- AgAu2InSb2 (P-4m2), lead dopant on a silver site (Pb_Ag), 1 in 4: GAM (remark: doubtful: it includes the strain energy of another functional's geometry) substitution energy 0.03 eV
- orthorhombic BaSi2 (Pnma), silver dopant on a silicon site (Ag_Si) (site 2 of 3), 1 in 16: HISS (remark: doubtful: the cell isn't fully relaxed) theoretical widest gap near the Fermi level 0.267 eV, theoretical gap between filled and empty levels 0.000 eV, net spin moment of the cell 1 μB, largest spin moment on one atom 0.106 μB [lab value: undoped BaSi2 (orthorhombic BaSi2 type, Pnma): band gap 1.3 eV (300 K, indirect)]